Simulation summary

We ran r²SCAN on a (80-1)-oriented surface of Ag6Pt5 (space group C2/m) and found that its E_ads of OH (r2SCAN) is 0.22 eV, its E_ads of OOH (r2SCAN) is 3.75 eV and its OH adsorption energy minus OOH adsorption energy with the r2SCAN meta-GGA functional is -3.526 eV. We ran r²SCAN on a (112)-oriented surface of CuPt2Ti (space group I4/mmm) and found that its E_ads of OH (r2SCAN) is -1.14 eV, its E_ads of OOH (r2SCAN) is 2.51 eV and its OH adsorption energy minus OOH adsorption energy with the r2SCAN meta-GGA functional is -3.643 eV. When a (100)-oriented surface of Bi4Au2Rb (space group P4_2/mnm) is calculated with r²SCAN, the E_ads of OH (r2SCAN) is -0.06 eV, the E_ads of OOH (r2SCAN) is 3.29 eV and the OH adsorption energy minus OOH adsorption energy with the r2SCAN meta-GGA functional is -3.354 eV. We ran r²SCAN on a (11-1)-oriented surface of NbTi4Te8 (space group C2/m) (slab: large) and found that its E_ads of OH (r2SCAN) is -0.86 eV. When a (111)-oriented surface of Lu2H3 (space group P4_2/mcm) is calculated with r²SCAN, the E_ads of OH (r2SCAN) is -3.01 eV, the E_ads of OOH (r2SCAN) is 2.18 eV and the OH adsorption energy minus OOH adsorption energy with the r2SCAN meta-GGA functional is -5.194 eV. We ran r²SCAN on a (001)-oriented surface of Zr3AsTe3 (space group P2_1/m) and found that its E_ads of OH (r2SCAN) is -1.24 eV. When TaZrSi (space group Pnma) is calculated with r²SCAN (remark: −2.46 eV on another face), the E_ads of OH (r2SCAN) is -2.743 eV. When Ti5N2 (space group C2/c) is calculated with r²SCAN, the E_ads of OH (r2SCAN) is -2.84 eV, the Ead of Cl using r²SCAN is -3.12 eV and the r²SCAN adsorption energy difference ΔE_Cl − ΔE_OH is -0.282 eV. When a (001)-oriented surface of Ta5Ge3 (space group I4/mcm) (slab: large) is calculated with r²SCAN, the E_ads of OH (r2SCAN) is -2.189 eV. We ran r²SCAN on the (131) surface of HfTaB3 (space group Cmcm) (slab: large) and found that its E_ads of OH (r2SCAN) is -1.671 eV. We ran r²SCAN on a (001)-oriented surface of Co5Ti4Mg (space group P4/mmm) and found that its E_ads of OH (r2SCAN) is -1.33 eV, its Ead of Cl using r²SCAN is -2.00 eV and its r²SCAN adsorption energy difference ΔE_Cl − ΔE_OH is -0.669 eV. When the (11-20) surface of Ti2IrGa3 (space group P63/mmc) (slab: large) is calculated with r²SCAN, the E_ads of OH (r2SCAN) is -1.65 eV. When the (10-11) surface of Rh3Se8 (space group R-3) (slab: large) is calculated with r²SCAN, the E_ads of OH (r2SCAN) is 0.28 eV, the E_ads of OOH (r2SCAN) is 3.48 eV and the OH adsorption energy minus OOH adsorption energy with the r2SCAN meta-GGA functional is -3.205 eV. When the (111) surface of Ca2Ir2O7 (space group Fd-3m) (slab: large) is calculated with r²SCAN, the E_ads of OH (r2SCAN) is -0.27 eV, the E_ads of OOH (r2SCAN) is 3.25 eV and the OH adsorption energy minus OOH adsorption energy with the r2SCAN meta-GGA functional is -3.526 eV. When a (100)-oriented surface of IrAgTe4 (space group P2/m) (slab: large) is calculated with r²SCAN, the E_ads of OH (r2SCAN) is 0.26 eV, the E_ads of OOH (r2SCAN) is 3.70 eV and the OH adsorption energy minus OOH adsorption energy with the r2SCAN meta-GGA functional is -3.437 eV.